In experiments on In (distorted cubic close-packed, I4/mmm), the density is 7.29 g/cm³ (298 K). When In (Pm-3m, No. 221) is calculated with PBEsol, the density is 6.973 g/cm³, the mean distance to the nearest neighbour is 3.013 Å, the lattice constant a is 3.013 Å and the mean distance from the In site to its 6 nearest neighbours is 3.013 Å.

In the lab, unstrained Co2SiO4 (spinel, Fd-3m) shows a density of 5.17 g/cm³. We ran PBE on spinel Co2SiO4 (-3% isotropic strain within the (001) plane) and found that its density is 5.294 g/cm³, its mean distance to the nearest neighbour is 1.762 Å, its shortest distance from Si to its first shell of neighbours is 1.649 Å and its longest distance from Si to its first shell of neighbours is 1.649 Å.

We ran PBE on GaScLa2O6 (P4/mmm, No. 123) and found that its density is 6.363 g/cm³, its mean distance to the nearest neighbour is 2.137 Å, its lattice constant a is 5.625 Å, its lattice constant c is 4.030 Å and its mean distance from the Ga site to its 6 nearest neighbours is 1.965 Å.

When L12 AuNi3 is calculated with PBEsol, the density is 12.85 g/cm³, the mean distance to the nearest neighbour is 2.574 Å, the lattice constant a is 3.640 Å and the mean distance from the Ni site to its 12 nearest neighbours is 2.574 Å.

When HgTe (F-43m) is measured, the density is 8.17 g/cm³. We ran PBEsol on rock-salt HgTe and found that its density is 10.05 g/cm³, its mean distance to the nearest neighbour is 3.004 Å, its lattice constant a is 6.008 Å and its mean distance from the Hg site to its 6 nearest neighbours is 3.004 Å.

We ran PBEsol on NbCo2 (P63/mmc) and found that its density is 9.493 g/cm³, its mean distance to the nearest neighbour is 2.476 Å, its lattice constant a is 4.717 Å, its lattice constant c is 7.655 Å and its mean distance from the Nb site to its 16 nearest neighbours is 2.789 Å.

When Na2ReCl6 (R-3, No. 148) is calculated with rVV10 (remark: not the ground state), the density is 3.389 g/cm³, the mean distance to the nearest neighbour is 2.474 Å, the lattice constant a is 6.694 Å, the lattice constant c is 16.85 Å and the mean distance from the Na site to its 3 nearest neighbours is 2.756 Å.

When Hf2Si3C3Sn2 (R3m, No. 160) is calculated with rev-vdW-DF2, the density is 7.180 g/cm³, the mean distance to the nearest neighbour is 2.131 Å, the lattice constant a is 3.206 Å, the lattice constant c is 55.72 Å and the mean distance from the Hf site to its first shell of neighbours is 2.784 Å.